Simulation summary

formula	case	functional	remark	result
grain boundary diffusion of Hf along the Σ5 (310)[001] symmetric tilt grain boundary in fcc Rh	-	GGA-PBEsol	the same calculation in r2SCAN missed its lab check	energy of substitutional Hf above the most favourable Hf configuration there 0.00 eV; energy difference between the substitutional Hf–vacancy pair on Rh sites and the most stable state of Hf there 1.35 eV; ΔE_int for Hf (interstitial or interstitialcy, relative to the most stable Hf state there) 0.94 eV
Si (silicon)	substitutional Au adjacent to a Li interstitial (Au_Si–Li_i), ground-state structure at each charge state q	HSE	the spin is unsure	(0/+1) level relative to the valence band maximum 0.26 eV; linear pressure coefficient of ε(+1/0) − E_VBM -6 meV/GPa; shift per unit pressure of the (+1/0) trap depth measured from the conduction band edge, EC − ET -12 meV/GPa
ZrO2 (polar orthorhombic, No. 29) doped with Ca and W on 3.12% and 3.12% of the cation sites respectively	zero stress, single Zr30CaWO64 SQS cell, homogeneous polarization switching with polar and spacer layers interchanged	r²SCAN	the same calculation in r2SCAN+rVV10 missed its lab check; real films switch at far lower fields	intrinsic coercive field from max. dE/dP along the path, forward switching 7.7 MV/cm; intrinsic coercive field for backward switching, from the steepest slope of the energy path 7.0 MV/cm
theta-alumina	substitutional N impurity at the O site adjacent to the Al vacancy (NO–VAl), charge +1, spin 1/2, on the Al site with 4 O at a mean 1.77 Å and the O site with 3 Al at a mean 1.83 Å, about C1 symmetry, nucleus: N with 1 O at 1.20 Å, part of the defect and with the most spin	HSE	-	a_iso(¹⁴N) 18.0 MHz; dipolar hyperfine coupling T of ¹⁴N (A∥ = A_iso + 2T) 44.5 MHz; CQ(¹⁴N) 6.90 MHz; asymmetry parameter η 0.43; atomic spin population (Voronoi partitioning) 0.729 electrons; Ns↑ − Ns↓ in the atom's PAW sphere 0.015 electrons